Simulation summary

Compound & Space group & Functional & Remark & Maximum zone-center phonon frequency (no LO-TO splitting) [cm-1] \\
\hline
GaIn4P3Sb2 & R3m, #160 & GGA-PBEsol & without LO-TO splitting & 312 \\
RhCuAl4 & I422 & PET-OMAD-S (machine-learned potential) & without LO-TO splitting & 345 \\
CdSnP2 (cadmium tin phosphide) & P3m1, #156 & PET-OMat-S (machine-learned potential) & without LO-TO splitting & 309 \\
TaW2N3 & P-6m2 & GGA-PBE & without LO-TO splitting & 484 \\
WMoGeSi3 & Amm2 & PET-MAD-S 1.6 (machine-learned potential) & without LO-TO splitting & 401 \\
HfS2Se2Sn & P2/m, #10 & PBE+D3(BJ) & without LO-TO splitting & 305 \\
Al2CoRh & P4/mmm, #123 & PET-OMat-S (machine-learned potential) & without LO-TO splitting & 403 \\
AgBiOTe & P4/nmm, #129 & GGA-PBEsol & without LO-TO splitting & 364 \\
Ni5Pd & C2/m, #12 & MEAM (force field) & without LO-TO splitting & 288 \\
C2GaV & P3m1, #156 & GGA-PBEsol & without LO-TO splitting & 693 \\
In2PSb & R3m, #160 & SevenNet-0 (machine-learned potential) & without LO-TO splitting & 279 \\
MgZn2S2Se & P3m1 & GGA-PBEsol & without LO-TO splitting & 356 \\
GePtSiTi & Pmn21, #31 & PET-OMAD-S (machine-learned potential) & without LO-TO splitting & 357 \\
PbSnI6 & R3 & MACE-MPA-0+D3(BJ) (machine-learned potential) & without LO-TO splitting & 150 \\
NiSiV & F-43m, #216 & GGA-PBEsol & without LO-TO splitting & 338 \\
CoMnSb4 & P2/m, #10 & GGA-PBEsol & without LO-TO splitting & 279 \\
In2SSe & P63mc, #186 & rVV10 & without LO-TO splitting & 256 \\
L10 NiPd & P4/mmm & PET-OMat-S (machine-learned potential) & without LO-TO splitting & 239 \\
AuPdSn8 & C222, #21 & PET-OMAD-S (machine-learned potential) & without LO-TO splitting & 157 \\
Ag2CoCu & P4mm, #99 & MACE-MPA-0 (machine-learned potential) & without LO-TO splitting & 196 \\
C3Ta2V & Immm, #71 & SevenNet-0 (machine-learned potential) & without LO-TO splitting & 547 \\
GeIrNiSi & Pmc21, #26 & PET-OMat-S (machine-learned potential) & without LO-TO splitting & 368 \\
Be2NbSi2Y & P-3m1, #164 & PET-OMat-S (machine-learned potential) & without LO-TO splitting & 643 \\
AlGaInSb3 & P3m1, #156 & PET-OMat-S (machine-learned potential) & without LO-TO splitting & 302 \\